Simulation summary

formula & case & theory & remark & result \\
\hline
overlayer of N atoms on HfSi(210) (Si termination, b < c < a) & cell cross-section 1.07 nm^2 & rev-vdW-DF2 & the surface itself rearranges; lies above a mixture of thinner and denser layers in rev-vdW-DF2 & work function at a coverage of 9.4 per nm² 5.32 eV; adsorbate Bader charge, averaged over the adlayer, at 9.4 adsorbates/nm² -1.86 e \\
I adatom layer on the Si-terminated (112) face of tetragonal-phase WSi2 & cell cross-section 1.24 nm^2 & rev-vdW-DF2 & - & work function at a coverage of 0.8 per nm² 4.84 eV; adsorbate Bader charge, averaged over the adlayer, at 0.8 adsorbates/nm² -0.46 e; work function at a coverage of 1.6 per nm² 4.98 eV; adsorbate Bader charge, averaged over the adlayer, at 1.6 adsorbates/nm² -0.45 e; work function at a coverage of 3.2 per nm² 5.20 eV; adsorbate Bader charge, averaged over the adlayer, at 3.2 adsorbates/nm² -0.43 e \\